Simulation summary

[r2SCAN, initial state alone] NbW9 (P2/m), element: W: mean initial-state E_B(W 4f7/2) = 31.26 eV, largest initial-state W 4f7/2 core-level shift between any two sites = 0.25 eV